First-principles data

1. interphase-boundary diffusion of F along coincidence-matched Rh(111)/Al-terminated α-Al$_{2}$O$_{3}$(0001), 3:1 coincidence cell, rotation angle 30°, Al$_{2}$O$_{3}$ strained by -2.2% and -2.2%: RPBE (remark: the same calculation in r2SCAN missed its lab check; an idealized interface; some host atoms leave their sites in the lowest form; the cell's two interfaces act on each other across the thin layer) energy of the interstitial F above the most stable state of F there 1.89 eV